Formula	Symmetry	Theory	Remark	Result
Ta4Ga2C	Pbam	r2SCAN	-	elongation of the equilibrium crystal shape 1; equilibrium crystal shape (ECS) flatness 1.01; fraction of the Wulff shape covered by the predominant {hkl} family 26.9 %; average surface energy γ_avg of the Wulff particle 2.43 J m-2; formation energy of a 5 nm nanoparticle -0.083 eV atom⁻¹; sphericity Ψ of the equilibrium particle shape 0.95
Li2HgSiSe4	I-42m	r2SCAN+rVV10	with most of the surface rearranged	elongation of the equilibrium crystal shape 1; equilibrium crystal shape (ECS) flatness 1.06; fraction of the Wulff shape covered by the predominant {hkl} family 52 %; average surface energy γ_avg of the Wulff particle 0.48 J m-2; formation energy of a 5 nm nanoparticle -0.736 eV atom⁻¹; sphericity Ψ of the equilibrium particle shape 0.95
GdCuO2	R-3m	r2SCAN+U+rVV10	-	elongation of the equilibrium crystal shape 1.394; equilibrium crystal shape (ECS) flatness 1; fraction of the Wulff shape covered by the predominant {hkl} family 77 %; average surface energy γ_avg of the Wulff particle 0.97 J m-2; formation energy of a 5 nm nanoparticle -2.426 eV atom⁻¹; sphericity Ψ of the equilibrium particle shape 0.86
TiGaSi	Cmcm	r2SCAN	with most of the surface rearranged	elongation of the equilibrium crystal shape 1.13; equilibrium crystal shape (ECS) flatness 1.129; average surface energy γ_avg of the Wulff particle 1.51 J m-2; formation energy of a 5 nm nanoparticle -0.330 eV atom⁻¹; sphericity Ψ of the equilibrium particle shape 0.94
YZr2Pd9	P4/mmm	r2SCAN	-	elongation of the equilibrium crystal shape 1; equilibrium crystal shape (ECS) flatness 1.09; average surface energy γ_avg of the Wulff particle 1.832 J m-2; formation energy of a 5 nm nanoparticle -0.637 eV atom⁻¹; sphericity Ψ of the equilibrium particle shape 0.95
MgCd2ZnSe4	I-4	r2SCAN+rVV10	-	elongation of the equilibrium crystal shape 1; equilibrium crystal shape (ECS) flatness 1; fraction of the Wulff shape covered by the predominant {hkl} family 67 %; average surface energy γ_avg of the Wulff particle 0.53 J m-2; formation energy of a 5 nm nanoparticle -0.811 eV atom⁻¹; sphericity Ψ of the equilibrium particle shape 0.90
Ca3NdMn4O12	Pm	r2SCAN	-	elongation of the equilibrium crystal shape 1.06; equilibrium crystal shape (ECS) flatness 1.007; average surface energy γ_avg of the Wulff particle 1.38 J m-2; formation energy of a 5 nm nanoparticle -2.608 eV atom⁻¹; sphericity Ψ of the equilibrium particle shape 0.95
Hf2Pb	I4/mcm	r2SCAN	-	elongation of the equilibrium crystal shape 1; equilibrium crystal shape (ECS) flatness 1.32; fraction of the Wulff shape covered by the predominant {hkl} family 32 %; average surface energy γ_avg of the Wulff particle 1.208 J m-2; formation energy of a 5 nm nanoparticle 0.186 eV atom⁻¹; sphericity Ψ of the equilibrium particle shape 0.95
calcite-type ferric borate	-	r2SCAN	-	elongation of the equilibrium crystal shape 1; equilibrium crystal shape (ECS) flatness 1.34; fraction of the Wulff shape covered by the predominant {hkl} family 72 %; average surface energy γ_avg of the Wulff particle 0.88 J m-2; formation energy of a 5 nm nanoparticle -2.048 eV atom⁻¹; sphericity Ψ of the equilibrium particle shape 0.883
Li3Rh2Ga	Fddd	r2SCAN	-	elongation of the equilibrium crystal shape 1.06; equilibrium crystal shape (ECS) flatness 1.03; fraction of the Wulff shape covered by the predominant {hkl} family 36 %; average surface energy γ_avg of the Wulff particle 1.131 J m-2; formation energy of a 5 nm nanoparticle -0.239 eV atom⁻¹; sphericity Ψ of the equilibrium particle shape 0.95
K3B5PO11(OH)2	P2/c	r2SCAN	-	elongation of the equilibrium crystal shape 1.79; equilibrium crystal shape (ECS) flatness 1.33; fraction of the Wulff shape covered by the predominant {hkl} family 40 %; average surface energy γ_avg of the Wulff particle 0.259 J m-2; formation energy of a 5 nm nanoparticle -2.264 eV atom⁻¹; sphericity Ψ of the equilibrium particle shape 0.80
Ba2CuO2Br2	I4/mmm	r2SCAN+rVV10	-	elongation of the equilibrium crystal shape 1; fraction of the Wulff shape covered by the predominant {hkl} family 50 %; average surface energy γ_avg of the Wulff particle 0.36 J m-2; formation energy of a 5 nm nanoparticle -2.119 eV atom⁻¹; area fraction of {001} facets in the Wulff shape 50.3 %